Computed values

Task: estimate the r2SCAN+rVV10 result for CuScSnTe3 (P2_1/m, no. 11).
Answer: distance to the next valence band 0.00 eV

Task: estimate the DFT (r2SCAN) result for Chevrel phase CaMo6S8.
Answer: states at the Fermi level per eV per atom of its element (Ca 3d) 0.14, states at the Fermi level per eV per atom of its element (Mo 4d) 1.15 and states at the Fermi level per eV per atom of its element (S 3p) 0.34

Q: What does DFT (r2SCAN) give for Y4Pt9Al24 (P-1, no. 2)?
A: The plasma frequency is 3.26 eV, the rms Fermi velocity is 6.16 ×10⁵ m/s, the resistivity times mean free path is 30.2 ×10⁻¹⁶ Ω m², the lowest plasma frequency is 2.02 eV, the highest plasma frequency is 3.78 eV and the resistivity times mean free path along best axis is 23.4 ×10⁻¹⁶ Ω m².

Task: estimate the DFT (r2SCAN) result for Ca2CdO2Cl2 (C2/m, no. 12).
Answer: elastic constant (C11) 108 GPa, elastic constant (C12) 30.3 GPa, elastic constant (C13) 41.0 GPa, elastic constant (C22) 91.4 GPa, elastic constant (C23) 39.0 GPa and elastic constant (C33) 79.6 GPa